First-principles data

1. Bi2CdS4 [I-42d], at 4 GPa: PET-OMat-S (machine-learned potential) volume 24.4 Å³/atom
2. trigonal InGa2As3 [P3m1]: DFT (LDA) volume 24.0 Å³/atom
3. orthorhombic ScSr2TaO6 [Pmm2]: MACE-MPA-0 (machine-learned potential) volume 13.8 Å³/atom
4. tetragonal LaOBiS2 [P4/nmm]: PBE+D3(BJ) volume 22.5 Å³/atom